rocksalt scandium antimonide, element: Sc, temperature: 1800, vacancies: 2 by PET-MAD, by classical dynamics (remark: an upper limit) → base-10 logarithm of the scandium tracer diffusivity D* (or its upper bound) at 1800 K and 2% vacancies on the Sc sublattice, by MD using a universal MLIP -8.24 cm²/s